Simulation summary

Within r2SCAN+D3(BJ), Au4As4SeS3 in P1 (remark: doubtful: the cell and its end members may not have kept one structure) is found to have an energy of mixing from AuAsS and AuAsSe in the Pca21 structure of 1.099 meV/atom.